Computed values

r²SCAN run on monoclinic gallium(III) oxide, vacancy-hydrogen pair (V_{O}–H_{i}), 3-fold Ga-coordinated O site, mean distance 1.91 Å, total magnetic moment 0 μB for q = +3 and 1 μB for q = +2, metastable configuration for q = +3 (remark: it has rearranged away from the named sites; one charge is never the lowest (negative U); the pair isn't bound at some charges; one vibration describes it poorly; from an extrapolated curve; such barriers missed their lab check, and real ones can be far lower) finished: classical activation energy for electron capture at charge +3, from the CC diagram = 0.00 eV, nonradiative electron capture barrier in the Marcus approximation, charge state +3 before capture = 0.00 eV
HISS run on alpha-quartz silica, boron-hydrogen pair (B_{Si}–H_{i}), μ_tot(q = +1) = 1 μB, μ_tot(q = 0) = 0 μB (remark: one vibration describes it poorly; from an extrapolated curve; such barriers missed their lab check, and real ones can be far lower) finished: classical activation energy for hole capture at charge 0, from the CC diagram = 0.25 eV, Marcus hole-capture barrier, q = 0 = 0.22 eV
DD-r2SCAN run on gallium nitride, mercury atom occupying a gallium lattice site (HgGa), μ_tot(q = 0) = 1 μB, μ_tot(q = -1) = 0 μB (remark: from an extrapolated curve; such barriers missed their lab check, and real ones can be far lower) finished: classical activation energy for hole capture at charge -1, from the CC diagram = 0.25 eV
HISS run on monoclinic hafnia, carbon-hydrogen pair (C_{O}–H_{i}), O site, CN = 4 (Hf), d_avg = 2.20 Å, M = 1 μB (q = -2), 0 μB (q = -3) (remark: one charge is never the lowest (negative U); the pair isn't bound at some charges; the host also self-traps holes; from an extrapolated curve; such barriers missed their lab check, and real ones can be far lower) finished: classical activation energy for hole capture at charge -3, from the CC diagram = 2.19 eV
HSE run on silicon, gallium-platinum pair (GaSi–PtSi), μ_tot(q = 0) = 1 μB, μ_tot(q = -1) = 0 μB (remark: the spin is unsure; from an extrapolated curve; such barriers missed their lab check, and real ones can be far lower) finished: classical activation energy for electron capture at charge 0, from the CC diagram = 0.07 eV
HISS run on zinc-blende SiGe [F-43m, cubic], silicon monovacancy (VSi), chemically ordered alloy, total spin moment of 2 μ_B in the 0 charge state and 3 μ_B in the -1 charge state, with the 0 state in a metastable geometry (remark: the spin is unsure; from an extrapolated curve; such barriers missed their lab check, and real ones can be far lower) finished: classical activation energy for hole capture at charge -1, from the CC diagram = 0.36 eV
DD-r2SCAN run on zinc oxide, interstitial nitrogen atom (N_{i}), μ_tot(q = +1) = 2 μB, μ_tot(q = 0) = 1 μB (remark: such barriers missed their lab check, and real ones can be far lower) finished: classical activation energy for hole capture at charge 0, from the CC diagram = 0.51 eV
r²SCAN run on IGZO [P2/m, monoclinic], antimony atom occupying a gallium lattice site (SbGa), cation-ordered cell, M = 1 μB at charge +1, M = 0 μB at charge 0 (remark: one charge is never the lowest (negative U); such barriers missed their lab check, and real ones can be far lower) finished: classical activation energy for electron capture at charge +1, from the CC diagram = 0.12 eV, classical activation energy for hole capture at charge 0, from the CC diagram = 0.09 eV
r²SCAN run on sapphire (aluminum oxide), interstitial gold atom (Au_{i}), overall spin moment 0 μB when the defect charge is +1, 1 μB when it is 0, metastable arrangement when it is +1 (remark: one charge is never the lowest (negative U); from an extrapolated curve; such barriers missed their lab check, and real ones can be far lower) finished: classical activation energy for electron capture at charge +1, from the CC diagram = 0.25 eV
HISS run on 4H-silicon carbide [P6_3mc, hexagonal], fluorine-vacancy pair (FC–VSi), on the hexagonal site of Si and the quasi-cubic site of C, magnetic moment 2 μB at charge +1 and 1 μB at charge 0, metastable configuration at charge 0 (remark: from an extrapolated curve; such barriers missed their lab check, and real ones can be far lower) finished: classical activation energy for electron capture at charge +1, from the CC diagram = 0.52 eV
HSE run on β-silicon nitride [P6_3/m, hexagonal], magnesium atom occupying a silicon lattice site (MgSi), μ_tot(q = -1) = 1 μB, μ_tot(q = -2) = 0 μB (remark: from an extrapolated curve; such barriers missed their lab check, and real ones can be far lower) finished: classical activation energy for hole capture at charge -2, from the CC diagram = 0.22 eV
HISS run on aluminum nitride, aluminum monovacancy (VAl), overall spin moment 1 μB when the defect charge is -2, 0 μB when it is -3, metastable arrangement when it is -2 (remark: such barriers missed their lab check, and real ones can be far lower) finished: classical activation energy for electron capture at charge -2, from the CC diagram = 1.51 eV, nonradiative electron capture barrier in the Marcus approximation, charge state -2 before capture = 1.54 eV, Marcus hole-capture barrier, q = -3 = 1.60 eV